DFT results

Formula  Symmetry  System  Theory  Remark  Result
δ′-niobium(III) nitride  P6_3/mmc  neutral N interstitial (N_i), supercell size: 36 atoms  PBE+D2  -  near-Fermi-level density of states (DOS, window half-width ≈ 0.4 eV) 0.204 states/eV per atom
CuPt  P4/mmm  -  DFT (PBEsol)  doubtful  near-Fermi-level density of states (DOS, window half-width ≈ 0.4 eV) 0.831 states/eV per atom
TiPtSe2Te2  P-3m1  Bi at the Pt position (BiPt), on 1 of 4 sublattice sites  rev-vdW-DF2  -  near-Fermi-level density of states (DOS, window half-width ≈ 0.4 eV) 0.632 states/eV per atom; total spin magnetic moment of the cell 0.002 μ_B; maximum local spin moment 0.001 μ_B
MoTeSe  -  nanosheet  rSCAN  -  near-Fermi-level density of states (DOS, window half-width ≈ 0.4 eV) 0.251 states/eV per atom
ThPd2Si2  I4/mmm  -  r²SCAN+SOC  -  near-Fermi-level density of states (DOS, window half-width ≈ 0.4 eV) 0.445 states/eV per atom
TiTaAl4  Amm2  Pb at the Al position (PbAl) (site 2 of 4), on 1 of 24 sublattice sites  DFT (PBEsol)  -  near-Fermi-level density of states (DOS, window half-width ≈ 0.4 eV) 0.456 states/eV per atom
rock-salt hafnium(III) nitride  -  -  r²SCAN+rVV10  -  near-Fermi-level density of states (DOS, window half-width ≈ 0.4 eV) 0.305 states/eV per atom
rock-salt titanium(III) nitride  Fm-3m  neutral N vacancy (VN), supercell size: 32 atoms  DFT (r2SCAN)  -  near-Fermi-level density of states (DOS, window half-width ≈ 0.4 eV) 0.421 states/eV per atom
TaS2 (tantalum disulphide)  R-3m  neutral S vacancy (VS) (site 1 of 2), supercell size: 24 atoms  PBE+D3(BJ)  -  near-Fermi-level density of states (DOS, window half-width ≈ 0.4 eV) 0.445 states/eV per atom
ordered PtPd3Si0.5Ge3.5  Cm  -  DFT (r2SCAN)  -  near-Fermi-level density of states (DOS, window half-width ≈ 0.4 eV) 0.269 states/eV per atom; enthalpy of mixing ΔH_mix from the Cmc21 end members PtPd3Si4 and PtPd3Ge4 2.683 meV per atom
Co2CuAuIn3Al3  Pm  -  DFT (PBE)  -  near-Fermi-level density of states (DOS, window half-width ≈ 0.4 eV) 0.385 states/eV per atom; enthalpy of mixing ΔH_mix from the Pm end members Co2Au2In3Al3 and Co2Cu2In3Al3 22.25 meV per atom
IrCoAl2  P4/mmm  -  DFT (PBE)  -  near-Fermi-level density of states (DOS, window half-width ≈ 0.4 eV) 0.320 states/eV per atom; degree of spin polarisation around EF 13.02 %; maximum local spin moment 0.260 μ_B